## amorphous Ga-Zn oxide (Ga:Zn = 1:5), Zn atom (bonded to 4 O at 1.88 to 2.10 Å) (the lower in coupling of 2 such), defect-free, quenched sample 5
LAK on r2SCAN geometries results
remark: such values missed their lab check; a learned potential made the glass
⁶⁷Zn C_Q: -33.1 MHz

## amorphous Ga-Zn-O with Ga:Zn = 1:2, Zn atom (bonded to 4 O; 3.88 Å from the defect) at an O vacancy holding two H (charge 0; as two H on metals; the missing O was bonded to 1 Ga and 3 Zn; nearest metals Ga at 1.7 Å, Zn at 2.2 Å, Zn at 2.4 Å, Zn at 2.5 Å and Zn at 3.3 Å)
HSE06 on r2SCAN geometries results
remark: such values missed their lab check; a learned potential made the glass; includes a lasting rearrangement of the glass; the sign means little, as η is near 1
⁶⁷Zn C_Q: -17.8 MHz

## amorphous Ga-Zn-O with Ga:Zn = 5:1, Zn atom (bonded to 4 O; 3.20 Å from the defect) at an O vacancy holding two H (charge 0; as two H on metals; the missing O was bonded to 3 Ga; nearest metals Ga at 1.7 Å, Ga at 1.9 Å, Ga at 2.1 Å, Zn at 2.9 Å and Ga at 3.0 Å)
LAK on r2SCAN geometries results
remark: such values missed their lab check; a learned potential made the glass
⁶⁷Zn C_Q: -23.1 MHz

## amorphous oxide with a metal composition of In:Ga:Zn = 2:1:3, Zn atom (bonded to 4 O; 3.95 Å from the defect) at an O vacancy (charge +2; the missing O was bonded to 1 In, 1 Ga and 2 Zn; nearest metals Zn at 2.1 Å, Zn at 2.3 Å, In at 2.4 Å, Ga at 2.4 Å and Zn at 3.3 Å)
r²SCAN results
remark: such values missed their lab check; a learned potential made the glass
⁶⁷Zn C_Q: 21.4 MHz
electric-field-gradient (EFG) asymmetry η: 0.32

## amorphous InGaZnO4, Zn atom (bonded to 4 O; 3.35 Å from the defect) at interstitial H (charge +1; as a hydroxyl; nearest metals In at 2.5 Å, Zn at 2.5 Å, Zn at 2.5 Å, Ga at 2.8 Å and Zn at 3.1 Å)
r²SCAN results
remark: such values missed their lab check; a learned potential made the glass
⁶⁷Zn C_Q: -29.5 MHz
electric-field-gradient (EFG) asymmetry η: 0.47

## amorphous oxide with a metal composition of In:Ga:Zn = 1:1:2, Zn atom (neighbours O at 1.89, 1.96, 2.00 and 2.11 Å; nearest metal Zn at 3.19 Å; 2.59 Å from the defect) at interstitial H (charge +1; as a hydroxyl; nearest metals Zn at 2.4 Å, Zn at 2.6 Å, Ga at 2.6 Å, In at 2.8 Å and Ga at 2.8 Å)
HSE06 on r2SCAN geometries results
remark: such values missed their lab check; a learned potential made the glass
⁶⁷Zn C_Q: 22.9 MHz
electric-field-gradient (EFG) asymmetry η: 0.77

## amorphous In-Zn oxide (In:Zn = 1:2), Zn atom (bonded to 4 O; 3.86 Å from the defect) at an O vacancy (charge +2; the missing O was bonded to 1 In and 3 Zn; nearest metals Zn at 1.9 Å, Zn at 2.3 Å, In at 2.3 Å, Zn at 2.6 Å and Zn at 2.9 Å)
LAK on r2SCAN geometries results
remark: such values missed their lab check; a learned potential made the glass
⁶⁷Zn C_Q: 22.0 MHz

## amorphous In-Zn-O with In:Zn = 1:5, Zn atom (bonded to 4 O at 1.93 to 2.04 Å) (the higher in coupling of 2 such), quenched sample no. 6, free of defects
r2SCAN with semicore states results
remark: such values missed their lab check; a learned potential made the glass
⁶⁷Zn C_Q: 22.5 MHz